| Compound | Space group | Theory | Formation energy [eV/atom] |
|---|---|---|---|
| BaGeH3 | C2/m | HSE06 | -0.25 |
| BaF | Fm-3m | GGA-PBE | -2.51 |